crystal, symmetry, theory, result
orthorhombic Sr2Au3Zn, "Fmmm, No. 69", r2SCAN, interband ε2 (3 eV) 5.5; interband ε2 (5 eV) 4.3
Ti6Bi2N, P-3m1, r2SCAN, interband ε2 (3 eV) 12; interband ε2 (5 eV) 11
orthorhombic La3AgZn3, "Imm2, No. 44", r2SCAN, interband ε2 (0.5 eV) 96; interband ε2 (0.75 eV) 65; interband ε2 (1 eV) 51; interband ε2 (1.25 eV) 36; interband ε2 (1.5 eV) 28; interband ε2 (2 eV) 16
monoclinic BaBi3, "C2/m, No. 12", r2SCAN+rVV10, interband ε2 (3 eV) 13; interband ε2 (5 eV) 6.4
orthorhombic Pd5Al2, "Ibam, No. 72", r2SCAN, interband ε2 (0.5 eV) 94; interband ε2 (0.75 eV) 46; interband ε2 (1 eV) 30; interband ε2 (1.25 eV) 23; interband ε2 (1.5 eV) 20; interband ε2 (2 eV) 15
SrPtGa2Si, Imm2, r2SCAN, interband ε2 (0.5 eV) 25; interband ε2 (0.75 eV) 21; interband ε2 (1 eV) 28; interband ε2 (1.25 eV) 23; interband ε2 (1.5 eV) 15; interband ε2 (2 eV) 17
Ac2IrTe, R-3m, r2SCAN+rVV10, interband ε2 (3 eV) 13; interband ε2 (5 eV) 7.5
monoclinic MgBi, "C2/m, No. 12", r2SCAN+rVV10, interband ε2 (3 eV) 25; interband ε2 (5 eV) 6.3
tetragonal ZrTi2InN, "P4/mmm, No. 123", r2SCAN, interband ε2 (3 eV) 14; interband ε2 (5 eV) 6.8
rhombohedral ScAu4Al3, "R-3m, No. 166", r2SCAN, interband ε2 (0.5 eV) 72; interband ε2 (0.75 eV) 61; interband ε2 (1 eV) 45; interband ε2 (1.25 eV) 33; interband ε2 (1.5 eV) 26; interband ε2 (2 eV) 19
LiRhPtGa, F-43m, r2SCAN, interband ε2 (3 eV) 11; interband ε2 (5 eV) 6.0
rhombohedral Ni3AuBi8, "R-3, No. 148", r2SCAN, interband ε2 (0.5 eV) 100; interband ε2 (0.75 eV) 86; interband ε2 (1 eV) 64; interband ε2 (1.25 eV) 49; interband ε2 (1.5 eV) 43; interband ε2 (2 eV) 29
orthorhombic SrLa5Ag6, "Cmmm, No. 65", r2SCAN, interband ε2 (3 eV) 7.0; interband ε2 (5 eV) 7.9
orthorhombic VPd2, "Immm, No. 71", r2SCAN, interband ε2 (3 eV) 21; interband ε2 (5 eV) 6.1
tetragonal ZrV2Ga2, "I4/mmm, No. 139", r2SCAN, interband ε2 (3 eV) 15; interband ε2 (5 eV) 7.9
tetragonal TiV2AuN, "P4/mmm, No. 123", r2SCAN, interband ε2 (3 eV) 15; interband ε2 (5 eV) 7.5